DFT results

Within HSE06, a Ni(Mg) center in MgO2 [Pa-3, cubic] (1 out of 16) is found to have a ΔE_sub of 2.5 eV.